NaLiB2O4 (I-4) (at 6 GPa) was studied in DFT-PBE (remark: doubtful), where its hole effective mass (harmonic mean over directions) equals 2.551 mₑ.
Within DFT-PBE, Ge2Sc2Te5 (P-3m1, no. 164) (P-3m1 configuration, 0% heteroatomic pairs) (remark: doubtful: it includes the strain energy of another functional's geometry) is found to have an energy measured from that of the P-3m1 ordering with an unlike-pair fraction of 29% of 85.05 meV atom⁻¹.
Within DFT-r2SCAN, Ge2ZrSiO6 (Amm2, no. 38) is found to have a mean atomic volume of 13 Å^3/atom.
copper(I) chloride (P63mc, no. 186) (constrained to the CuBr lattice) was studied in PBE+D4, where its computed minimum direct band gap equals 0.292 eV. Experimentally, unstrained CuCl (zincblende, F-43m) has a band gap of 3.42 eV (4 K, exciton absorption series).